Within DFT (r2SCAN), the (010) facet of Ni3Fe2Mn (space group Amm2) (thickness t = 5.2 Å) (remark: doubtful) is found to have a spin polarization near the Fermi level of -75.28 %.
La4MoSeS2Te8 (space group Cm) was studied in rev-vdW-DF2, where its spin polarization near the Fermi level equals -10.63 % and its maximum local spin moment equals 0.677 μ_B.
The (110) surface of MnRuNiGa (space group F-43m) (4.1 Å film) was studied in hybrid DFT (HSE06) (remark: doubtful), where its spin polarization near the Fermi level equals 14.07 %.
A neutral Fe-site vacancy (V_Fe) (3-fold site) in BiSnFe2O6 (space group R3) (40 atoms/cell) was studied in hybrid DFT (HSE06) (remark: not the ground state), where its spin polarization near the Fermi level equals -100 %, its total spin moment m_s of the cell equals 34 μ_B and its maximum local spin moment equals 4.109 μ_B.